Computed values

Calculations on CHNC on Al/Ru-terminated RuAl(110) with rev-vdW-DF2 yield a shortest bond from adsorbate C to surface Ru of 1.84 Å, a shortest bond from adsorbate C to surface Al of 2.52 Å, a longest C-N bond length within the adsorbate of 1.36 Å and a C-H bond length within the adsorbate of 1.11 Å.